DFT results

In6NP4As (P3m1, no. 156)
functional: PET-OMAD-S (machine-learned potential)
remark: without LO-TO splitting
highest zone-center phonon frequency: 495 cm-1